Computed values

According to rev-vdW-DF2//r2SCAN+rVV10, the reaction Hf(NO3)4 → HfN4O12* (with its ring open) on bare cobalt(0001) (surface cell area 0.84 nm²) (remark: r2SCAN+rVV10 missed its lab check on barriers; a lower path may exist; a lower, reacted state exists) has an activation barrier (from the adsorbed state) of 0.00 eV.
At the HSE06-D3(BJ)//r2SCAN+rVV10 with a ωB97M-V cluster correction level, the etch step (*N)2(*NH)SiCl + HF(g) + HF(g) → (*N)2(*NH)SiF + HCl(g) + HF(g) (HF replacing Cl, with a second HF as the proton's relay) on β-Si3N4(0001) with 6.0 Cl and 6.0 NH per nm² (1.50 nm² cell) (remark: r2SCAN+rVV10 missed its lab check on barriers) shows an activation barrier (from the adsorbed state) of 1.80 eV, a transition-state energy (relative to the separated reactants) of 1.28 eV and a reverse barrier (from the adsorbed products) of 2.26 eV.
According to RPBE//r2SCAN+rVV10, the reaction MoCp2H2 → MoH(C5H5)2* + H* (MoCp2H2 = bis(cyclopentadienyl)dihydridomolybdenum) on bare tungsten(110) (surface cell area 1.13 nm²) (remark: r2SCAN+rVV10 missed its lab check on barriers; the adsorbed molecule has a nearly broken bond) has an activation barrier (from the adsorbed state) of 0.35 eV.
According to r2SCAN+rVV10, the etch step (*Si)GeH2Cl + HCl(g) → *SiH + GeH2Cl2(g) (HCl breaking the last Ge-Si back bond) on Si(111), with one H on each top Si atom (1.15 nm² cell) (remark: this method missed its lab check on barriers) has an activation barrier (from the adsorbed state) of 1.83 eV, a transition-state energy (relative to the separated reactants) of 1.56 eV and a reverse barrier (from the adsorbed products) of 1.95 eV.
According to optB88-vdW//r2SCAN+rVV10, the reaction C5H13O2Si* + H2 → C5H14O2Si + H* at a full inhibitor layer of trimethoxy(propyl)silane (bound by Si(nPr)(OMe)3 + H* → SiC5H13O2* + CH4O; 2.5 per nm²) on a-HfO<sub>2</sub> with a surface OH coverage of 6.7 per nm² (surface cell area 1.19 nm²) (remark: r2SCAN+rVV10 missed its lab check on layers' densities and losses; a higher saddle may lie on the way; one patch of a glass that a learned potential made; the reference surface relaxed to a lower form) has an activation barrier (from the adsorbed state) of 2.13 eV and a transition-state energy (relative to the separated reactants) of 2.06 eV.
According to RPBE//r2SCAN+rVV10, the etch step (*O)3Si(OH) + HF(g) + HF(g) → (*O)2SiF(OH) + *OH + HF(g) (HF breaking the Si-O back bond, with a second HF as the proton's relay) on amorphous SiO2 with 1.4 free OH per nm² (at the Si that starts bonded to O at 1.62, O at 1.64, O at 1.64 and O at 1.66 Å, whose 1.66 Å bond breaks, 1.45 nm² cell) (remark: r2SCAN+rVV10 missed its lab check on barriers; a higher saddle may lie on the way; one patch of a glass that a learned potential made; one site of one small amorphous model; other bonds change too; the surface is metastable, as it has a lower form) has an activation barrier (from the adsorbed state) of 1.36 eV, a transition-state energy (relative to the separated reactants) of 0.92 eV and a reverse barrier (from the adsorbed products) of 2.83 eV.
According to r2SCAN on r2SCAN+rVV10 geometries, the reaction Si-O + H2O → Si-OH + H-O of one molecule with one Si-O bond in ZrSiO<sub>4</sub> in non-crystalline form (for one 1.67 Å Si–O bond chosen for a low-energy transition state, attacked Si bonded to 4 O, leaving O bonded to 1 Si and 2 Zr at 98° and 105° to that bond) (remark: barely checked against measurements; a learned potential made the glass; other bonds change too; probably about 0.2 eV too low, to judge by coupled cluster on molecules; the search is unsure in glasses with a metal; includes the molecule's move from another atom, where it may react more easily) has an activation barrier (from the molecule's lowest state beside the bond) of 0.71 eV.
According to rev-vdW-DF2//r2SCAN+rVV10, the reaction H* + H* → H2(g) (recombinative desorption) at neighbouring atoms of two dimers in one row (Si-H and Si-H) on H:Si(001)-2×1 with one Sb atom paired with the first atom in its dimer (no H on Sb, 2.36 nm² surface cell) (remark: r2SCAN+rVV10 missed its lab check on barriers) has an activation barrier of 2.10 eV, a reverse barrier (from the adsorbed products) of -0.07 eV and an overall barrier (largest rise from any state to a later one, desorption included) of 2.25 eV.
According to HSE06-D3(BJ)//r2SCAN+rVV10 with a ωB97M-V cluster correction, the etch step (*Ge)2(*GeCl)GeCl + H2O(g) → (*Ge)2GeCl(OH) + *GeHCl (H2O breaking the Ge-Ge dimer bond) on Cl-terminated Ge(100)-(2×1) (one Cl per dimer atom) (cell area 1.28 nm²) (remark: r2SCAN+rVV10 missed its lab check on barriers) has an activation barrier (from the adsorbed state) of 1.36 eV, a transition-state energy (relative to the separated reactants) of 1.01 eV, a reverse barrier of 0.46 eV and an overall barrier (largest rise from any state to a later one) of 1.36 eV.
At the HSE06-D3(BJ)//r2SCAN+rVV10 with a ωB97M-V cluster correction level, the etch step (*Ge)2(*SiCl)GeCl + HCl(g) → (*Ge)(*SiCl)GeCl2 + *GeH (HCl breaking the Ge-Ge back bond) on (2×1)-reconstructed Si<sub>0.5</sub>Ge<sub>0.5</sub>(100) surface with each dimer atom terminated by one chlorine atom (scission of the 2.45 Å bond at the Ge center initially coordinated by one Cl (2.16 Å), two Ge (2.44, 2.45 Å) and one Si (2.47 Å), 1.22 nm² cell) (remark: r2SCAN+rVV10 missed its lab check on barriers; a lower path may exist; one random arrangement of the alloy) shows an activation barrier (from the adsorbed state) of 2.08 eV, a transition-state energy (relative to the separated reactants) of 1.92 eV, a reverse barrier of 1.55 eV and an overall barrier (largest rise from any state to a later one) of 2.08 eV.
According to HSE06-D3(BJ)//r2SCAN+rVV10, the reaction N-H* + SiMe3(NMe2) → N-SiMe3* + HNMe2 (first ligand exchange) on GaN(10-10), outermost Ga atoms each bonded to one NH<sub>2</sub>, outermost N atoms each bonded to one H (0.99 nm² supercell) (remark: r2SCAN+rVV10 missed its lab check on barriers) has an activation barrier (from the adsorbed state) of 1.83 eV, a transition-state energy (relative to the separated reactants) of 1.17 eV, a reverse barrier (from the adsorbed products) of 1.97 eV and an overall barrier (largest rise from any state to a later one, desorption included) of 1.83 eV.
At the ωB97M-V//r2SCAN+rVV10 level, the etch step CF3I(g) → CF3 (on 1 O and 1 Ti) + I (on 1 Ti) (CF3I breaking its C-I bond) on clean TiO<sub>2</sub>-terminated (001) surface of tetragonal SrTiO<sub>3</sub> (1.21 nm² supercell) (remark: not checked against measurements) shows an activation barrier (from the adsorbed state) of 2.42 eV, a transition-state energy (relative to the separated reactants) of 1.84 eV, a reverse barrier of 4.51 eV and an overall barrier (largest rise from any state to a later one) of 2.42 eV.
At the r2SCAN+rVV10 level, the reaction O-H* + HfCp2Cl2 → O-Hf(C5H5)2Cl* + HCl (HfCp2Cl2 = dichlorobis(cyclopentadienyl)hafnium) on amorphous WO3 with 4.1 OH per nm² (a model of tungsten's native oxide) (1.46 nm² cell) (remark: this method missed its lab check on barriers; a lower path may exist; a structure isn't fully relaxed; one patch of a glass that a learned potential made) shows an activation barrier (from the adsorbed state) of 0.65 eV and a transition-state energy (relative to the separated reactants) of -0.36 eV.
According to rev-vdW-DF2//r2SCAN+rVV10, the reaction RuO4 → RuO3* + O* on 0.50 ML O/Mo(110) in the (2×1) phase (3-fold hollow sites) (surface cell area 1.12 nm²) (remark: r2SCAN+rVV10 missed its lab check on barriers; a higher saddle may lie on the way; includes a rearrangement of the surface; other bonds change too; the adsorbed molecule has a nearly broken bond) has an activation barrier (from the adsorbed state) of 0.40 eV.
At the RPBE//r2SCAN+rVV10 level, the reaction H2S → SH* + H* (dissociative adsorption) on (2×2) oxygen-covered Ru(0001) surface at 1/4 monolayer coverage in hcp sites (1.01 nm² supercell) (remark: r2SCAN+rVV10 missed its lab check on barriers) shows an activation barrier (from the adsorbed state) of 0.44 eV, a transition-state energy (relative to the separated reactants) of -0.14 eV and a reverse barrier of 0.11 eV.
At the RPBE//r2SCAN+rVV10 level, the reaction SiH4(g) + Cl* → H* + SiH3Cl(g) (exchange with a surface group; the two bonds swap partners) at a surface Si atom on Cl-passivated Si(001)-(2×1) with one P atom immediately below the reaction site (2.36 nm² supercell) (remark: not checked against measurements) shows an activation barrier (from the adsorbed state) of 1.92 eV, a transition-state energy (relative to the separated reactants) of 2.00 eV and a reverse barrier (from the adsorbed products) of 1.05 eV.
According to RPBE//r2SCAN+rVV10, the ligand transfer F* + SiHCl(CH3)2 → Cl* + SiHF(CH3)2, which hands Cl to a top Zn atom (originally bonded to 5 F) on ZnF2(110) (1.65 nm² cell) (remark: r2SCAN+rVV10 missed its lab check on barriers) has an activation barrier (from the adsorbed state) of 0.84 eV, a transition-state energy (relative to the separated reactants) of 0.81 eV and a reverse barrier (from the adsorbed products) of 0.62 eV.
At the RPBE//r2SCAN+rVV10 level, the etch step CF4(g) → CF3 (on 1 O and 1 Ti) + F (on 1 Ti) (CF4 breaking its C-F bond) on bare anatase TiO<sub>2</sub>(001) surface (1.28 nm² supercell) (remark: not checked against measurements; a higher saddle may lie on the way; the saddle covers only a later part of the step) shows an activation barrier (from the adsorbed state) of 1.62 eV, a transition-state energy (relative to the separated reactants) of 1.89 eV and an overall barrier (largest rise from any state to a later one) of 1.89 eV.
According to rev-vdW-DF2//r2SCAN+rVV10, the reaction MoF6 → MoF5* + F* (opening one of the surface's Si-N bonds) on amorphous Si<sub>2</sub>N<sub>2</sub>O surface model with NH<sub>2</sub>, OH and NH groups at respective areal densities of 1.7, 3.4 and 3.4 nm⁻² (surface cell area 1.18 nm²) (remark: r2SCAN+rVV10 missed its lab check on barriers; a higher saddle may lie on the way; includes a surface proton's move; its edge-sharing tetrahedra may be unusually reactive; one patch of a glass that a learned potential made; the slab has a lower form) has an activation barrier (from the adsorbed state) of 1.50 eV.
According to ωB97M-V//r2SCAN+rVV10, the reaction Si3H8(g) + H* → SiH3* + Si2H6(g) (exchange with a surface group; the molecule's Si atom gives one of its own H atoms to the leaving group, and takes the surface's) at a surface Si atom on H-passivated Si(001)-(2×1) with one C atom immediately below the reaction site (2.36 nm² supercell) (remark: not checked against measurements; a lower path may exist; the saddle covers only part of the step) has an activation barrier (from the adsorbed state) of 1.98 eV, a transition-state energy (relative to the separated reactants) of 1.38 eV, a reverse barrier (from the adsorbed products) of 1.89 eV and an overall barrier (largest rise from any state to a later one, desorption included) of 1.98 eV.
According to HSE06-D3(BJ)//r2SCAN+rVV10, the reaction As (second layer) + Si (top layer) → As (top layer) + Si (second layer) (direct exchange between the top two layers; the two bonded atoms swap places directly, with no adatom or vacancy to help) on clean silicon (001) 2×1 surface under an equibiaxial in-plane strain of −3.0% (2.22 nm² supercell) (remark: not checked against measurements; a bare dimer is flat rather than buckled in some state; its electronic state is in doubt) has an activation barrier of 1.34 eV, a reverse barrier of 2.30 eV and an overall barrier (largest rise from any state to a later one) of 1.34 eV.
At the HSE06-D3(BJ)//r2SCAN+rVV10 level, the reaction O-H* + Ru(EtCp)2 → O-Ru(EtCp)* + EtCpH (Ru(EtCp)2 = bis(ethylcyclopentadienyl)ruthenium) at a full inhibitor layer of (dimethylamino)trimethylsilane (bound by SiMe3(NMe2) + H* → SiC3H9* + C2H7N; 3.9 per nm²) on a-Ta<sub>2</sub>O<sub>5</sub> with a surface OH coverage of 4.7 per nm² (surface cell area 1.27 nm²) (remark: not checked against measurements; crowded by its periodic images; from a constrained structure, not a true saddle; one patch of a glass that a learned potential made; the slab has a lower form) shows an activation barrier (from the adsorbed state) of 7.17 eV.
At the PBE0-D3(BJ) on r2SCAN+rVV10 geometries level, the reaction Si-O + H2O → Si-OH + H-O of one molecule with one Si-O bond in MgSiO<sub>3</sub> in non-crystalline form (bond with the minimum transition-state energy among those sampled) (remark: barely checked against measurements; a learned potential made the glass; probably about 0.2 eV too low, to judge by coupled cluster on molecules; the search is unsure in glasses with a metal; the attacked bond doesn't fully break; includes the molecule's move from another atom, where it may react more easily) shows an activation barrier (from the molecule's lowest state beside the bond) of 0.49 eV.
At the rev-vdW-DF2//r2SCAN+rVV10 level, the reaction O-BCl2* + H2O → O-BCl(OH)* + HCl (co-reactant's ligand exchange; following O-H* + BCl3 → O-BCl2* + HCl; the grafted B is bonded to one O and one OH of the surface) on OH-terminated amorphous InGaZnO<sub>4</sub> (6.9 OH/nm²) (1.16 nm² supercell) (remark: r2SCAN+rVV10 missed its lab check on barriers; one patch of a glass that a learned potential made; the barrier may be largely the molecule's release from another site; the saddle covers only part of the step; the saddle may be that of another motion) shows an activation barrier (from the adsorbed state) of 0.54 eV, a transition-state energy (relative to the separated reactants) of -0.38 eV and an overall barrier (largest rise from any state to a later one, desorption included) of 0.90 eV.
At the r2SCAN+rVV10 level, the reaction Si-O + HCl → Si-Cl + H-O of one molecule with one Si-O bond in fluorosilicate glass (SiOF) with 7% F (modelled as Si36F8O68) (at the bond with the lowest transition state found) (remark: barely checked against measurements; the glass is a bond-switching model; probably about 0.2 eV too low, to judge by coupled cluster on molecules) shows an activation barrier (from the molecule's lowest state beside the bond) of 1.30 eV.
At the rev-vdW-DF2 on r2SCAN+rVV10 geometries level, the reaction B-N + NH3 → B-NH2 + H-N of one molecule with one B-N bond in trigonally bonded (sp²) a-BN (a single typical 1.46 Å bond between the attacked B (bound to 3 N) and the leaving N (bound to 3 B, angles to the bond 106° and 128°)) (remark: barely checked against measurements; the glass is a bond-switching model; other bonds change too; probably about 0.2 eV too low, to judge by coupled cluster on molecules; the highest of 2 saddles; the molecule is no longer intact at the start) shows an activation barrier (from the molecule's lowest state beside the bond) of 1.66 eV.